Simulation summary

- K2Zn3Te4 in Ibam, #72: r2SCAN+rVV10 energy of formation -0.79 eV/atom
- NiPtO2 in R-3m, #166: r²SCAN energy of formation -0.92 eV/atom